Calculated properties

Task: estimate the DFT-HSE06 result for Li2CaI4 in C2/m, No. 12.
Answer: E_f -1.61 eV/atom

Q: What does DFT-PBEsol give for ordered GaP0.8As0.2 in I-4m2, No. 119?
A: The E_f is -0.38 eV/atom.